SevenNet-l3i5 (machine-learned potential) run on ScTi [P-3m1], 2 + 2 superlattice finished: formation energy = 0.0 eV per atom